First-principles data

Calculations on F5Hg2OTa in P1 with G0W0@r2SCAN yield an offset of the lowest direct bandgap above the fundamental bandgap in one-shot GW before excitonic corrections of 0.15 eV.
Calculations on BKSe2 in C2/c with DFT (r2SCAN) yield a high-frequency dielectric constant of 4.16.